Within r2SCAN on a learned potential's geometries, an additional N atom in a-Mo$_2$C (mean of the per-cell values) (remark: a learned potential made the glass; too high, as those sites weren't relaxed in DFT) is found to have a median energy of its other sites above the most stable of 2.81 eV.